Computed values

| Compound | Case | Theory | Remark | Result |
|---|---|---|---|---|
| H-covered Si(001)-2×1 | reaction Si2H6(g) + H* → SiH3* + SiH4(g) (exchange with a surface group; the molecule's Si atom gives one of its own H atoms to the leaving group, and takes the surface's) at a surface Si atom, 2.36 nm² cell | rev-vdW-DF2//r2SCAN+rVV10 | not checked against measurements | activation energy with respect to the adsorbed reactant 1.76 eV; ΔE‡ measured from the infinitely separated reactants 1.41 eV; activation energy of the reverse reaction starting from the adsorbed products 1.86 eV; overall kinetic barrier for reaction and desorption (largest cumulative climb between any state and a later one) 1.76 eV |
| Ca + Cl⁺ dissociation channel of gas-phase CaCl⁺ | - | ωB97M-V//ωB97X-D3(BJ) | not checked against measurements | dissociation energy D_0 11.16 eV |
| Si substituting for Al at the Σ3 (112)[1-10] symmetric tilt grain boundary in CsCl-type RuAl | 2.29 at/nm² of solute | LAK + Landauer transport | the same calculation in r2SCAN missed its lab check on pure metals' clean boundaries; the solute hardly binds there; the solute's site lies off the boundary plane; may not be converged | ΔRA relative to the clean boundary 0.015 fΩ m²; RA product 0.712 fΩ m²; mean electron reflection probability 49.3 %; G/A (Landauer) 0.6921 ×10¹⁵ S/m² |
| t-HfO2 (101) slab in vacuum (P42/nmc, 10 cation layers) | pristine surface, indexed using lattice parameters 3.6, 3.6 and 5.2 Å | LDA on r2SCAN+rVV10 geometries | not checked against measurements | E_surf (mean of both faces) 1.48 J m-2; ΔE_tot w.r.t. the bulk P21/c phase 320.5 meV per cation; energy of the parent bulk crystal relative to the bulk monoclinic (P21/c) phase 114.6 meV per cation; absolute value of the vacuum-level discontinuity across the film 0.00 eV |